hexagonal Hf$_3$SiC$_2$ (10$\bar{1}$0) surface [P6$_3$/mmc, no. 194] | the study of adsorption in HSE06+D4 (starting from r2SCAN's structures) | adsorption energy of CO by HSE06+D4 -1.68 eV
orthorhombic ordered Hg$_{0.75}$Cd$_{0.25}$Se [Pmn2$_1$, no. 31] | r2SCANh | energy of formation -0.41 eV/atom
monoclinic Bi$_{24}$TiSb$_7$Te$_{48}$ [Cm, no. 8] | r2SCAN+rVV10 | bulk modulus 25 GPa
PrAg8Al4 [I4/mmm], (001) slab | r2SCAN | work function 4.12 eV
hexagonal HfBeB [P6$_3$/mmc, no. 194] | r2SCAN | shear modulus 173 GPa | Young's modulus 397 GPa
LaPdIn4 [Cmcm], (010) surface | r2SCAN | work function 4.09 eV
rhombohedral Zr$_6$Cr$_7$ [R$\bar{3}$m, no. 166] | PBEsol | energy of formation 0.06 eV/atom
monoclinic MnTa$_2$Se$_6$ [C2/m, no. 12] | r2SCAN+rVV10 (remark: the magnetic order is undecided) | largest atomic moment 3.44 μB | magnetisation 0.23 T | size of the spin polarisation at Fermi level 8 % | lead of parallel spins over the best other order 2 meV per magnetic atom
hexagonal Hf$_2$Fe$_3$Cu [P6$_3$/mmc, no. 194] | r2SCAN | density 11.33 g/cm³ | energy above competing phases 85 meV/atom | cohesive energy 5.26 eV/atom | states at Fermi level 0.67 per eV per atom
tetragonal ordered Mg$_{0.5}$Zn$_{0.5}$Se [I$\bar{4}$2d, no. 122] | r2SCAN | bulk modulus 57 GPa
SrNiO3 [Pm-3m], (110) surface | r2SCAN | surface energy 0.89 J/m2
monoclinic Ba$_2$Hf$_3$O$_8$ [C2/m, no. 12], $\mathrm{Zn_{i}}$ | r2SCAN | binding energy of one added Zn atom -2.95 eV | voltage for one added Zn atom -1.47 V | volume that one added Zn atom takes up 10.7 Å³ | change of the cell's net moment with one Zn atom added 0.00 μB
AgBiO2 [P21/m] | HSE06 | calculated band gap 2.26 eV
rhombohedral ordered MgTe$_{0.5}$Se$_{0.5}$ [R3m, no. 160] | DD-r2SCANH with spin-orbit coupling | calculated band gap 3.16 eV
tetragonal dihafnium nitride (110) surface [P4$_2$/mnm, no. 136] | r2SCAN (remark: on (110), next to Hf) | barrier to splitting adsorbed H2 in r2SCAN 0.01 eV | energy of H2's fragments side by side in r2SCAN -2.35 eV | transition-state energy for splitting H2 in r2SCAN -0.33 eV
monoclinic Cu$_2$Al$_2$Te$_3$Se [C2, no. 5], face: (1 1 0) | a search for surface states (r2SCAN+rVV10) (remark: may differ on a face or cut of like energy) | calculated part of the gap that surface states fill 0.00 eV | calculated reach of filled surface states into the gap 0.00 eV | calculated reach of empty surface states into the gap 0.00 eV
monoclinic AuO [C2/m, no. 12], $\mathrm{Cl_{i}}$ | the study of a defect in HSE06 (in r2SCAN+rVV10's lattice) | defect's donor level by HSE06, below the conduction-band bottom 0.52 eV | defect's deepest level by HSE06, from the nearer band edge 0.32 eV
Re2FeGe [I-4m2] | r2SCAN | volume 13.8 Å³/atom
orthorhombic Ce$_2$Ni$_5$Cu$_5$ [Pmmm, no. 47] | r2SCAN | volume 14.2 Å³/atom
SrZrO3 [Pnma] | G0W0 from r2SCAN | calculated band gap by G0W0 5.90 eV
monoclinic CuV(PO$_4$)$_2$ [P2$_1$/m, no. 11] | r2SCAN+U+rVV10 | shear modulus 45 GPa | Young's modulus 111 GPa
monoclinic Li$_5$TaO$_5$ [C2/m, no. 12], $\mathrm{Ge_{Ta}}$ | the study of a defect (r2SCAN, along one configuration coordinate) | width of the defect's emission band at half its height, at 300 K 0.82 eV | defect's Huang-Rhys factor 22.6
rhombohedral bismuth telluride | r2SCAN+rVV10 | calculated band gap 0.70 eV; vs measured: band gap = 0.13 eV (tetradymite-type, 300 K)
monoclinic Mn$_4$Fe$_8$Ge$_3$Si [C2/m, no. 12] | r2SCAN (remark: the magnetic order is undecided) | largest atomic moment 2.90 μB | magnetisation 0.00 T | size of the spin polarisation at Fermi level 0.00 %